First-principles data

- V4O3F5 (Imm2, no. 44): hybrid DFT (HSE06) (remark: doubtful: the cells may be in different spin or electronic states, so their differences needn't come from the stated change) computed maximum gap around the Fermi energy 1.454 eV, computed E_gap (HOMO-LUMO) 1.454 eV, largest single-site spin moment (m_max) 1.957 Bohr magnetons
- MgCd2HgTe4 (P3m1), neutral Mg vacancy, 32-atom cell: r2SCAN+D3(BJ) (remark: doubtful) net magnetic moment of the simulation cell (spin only) 0.459 Bohr magnetons, largest single-site spin moment (m_max) 0.063 Bohr magnetons
- CaCuSb(11-20) (P6_3/mmc, no. 194), t_film = 8.8 Å: PBEsol+D3 (remark: doubtful: it includes the strain energy of another functional's geometry) E_surf 1.2 J/m²
- Y4SiPTe2 (P2/m, no. 10), neutral C at an interstitial site, calculated in a cell of 32 atoms: DFT (r2SCAN) maximum displacement of a host atom from its unrelaxed position 0.285 Å
- CsRbTe (P4/nmm, no. 129), substitutional Se on the Te site, 1-in-8 replacement: DFT (r2SCAN) substitution energy -0.1 eV
- alpha-Sn (Fd-3m), (311) surface, 7.9 Å film, hydrogen-capped: DFT (r2SCAN) computed direct band gap 1.248 eV [observed: bulk Sn (α, Fd-3m): band gap = 0.0 eV (300 K)]
- Rh3Al2Pt22 (P1), close pair: hybrid DFT (HSE06) (remark: doubtful: it includes the strain energy of another functional's geometry) energy change ΔE on forming the pair from isolated defects 0.254 eV
- anti-CdCl2-type Y2C(11-20), t_film = 10.7 Å: hybrid DFT (HSE06) computed energy band gap 0.0 eV [observed: bulk Y2C (R-3m): band gap = 0 eV (metallic, no gap)]
- ordered FeSi1.25Ge0.75 (C2, no. 5): DFT (PBEsol) enthalpy of formation -0.2 eV/atom
- RhPCl2, Si substituting for P in a sheet, 1 in 9: AM05 (remark: doubtful: it includes the strain energy of another functional's geometry) substitution energy 1.0 eV
- Sc2Cu2Zn3 (C2/m, no. 12): DFT (PBEsol) density of electronic states g(E) within roughly 0.2 eV on either side of the Fermi level 0.597 states/eV per atom, Voigt–Reuss–Hill shear modulus 44.44 GPa, aggregate Young's modulus Y (VRH) 116.5 GPa, ν_VRH 0.310, longitudinal acoustic velocity (polycrystalline average) 5.039 km/s, polycrystalline transverse sound velocity 2.643 km/s
- ordered Cs0.5K1.5In3 (I4mm, no. 107): HLE17 computed energy band gap 0.0 eV